First-principles data

Formula & Case & Method & Si-H Wiberg bond order (bond to the leaving group) & Intrinsic atomic orbital charge on the central Si [e] & Intrinsic atomic orbital charge on the leaving H [e] & Si-F Wiberg bond order (new bond) \\
\hline
intermediate in the aqueous cleavage of the Si-H bond of SiH(SiH3)2-H (a cluster model of silicon) by F⁻ & no further explicit waters, etchant at 1 mol/L, associative path; at this point: adduct & ωB97M-V/SMD//B3LYP-D4 & 0.89 & 0.59 & -0.19 & 0.34 \\